Simulation summary

Compound & Method & Remark & Titanium self-interstitial migration barrier, [1$\bar{2}$10] direction [eV] & Titanium self-interstitial migration barrier, [10$\bar{1}$$\bar{1}$] direction [eV] \\
\hline
Ti self-diffusion along the (10-12)[1-210] symmetric tilt grain boundary in hcp Ti & DFT-r2SCAN & this method missed its lab check; the host has moments that may be an artifact & 0.23 & 0.47 \\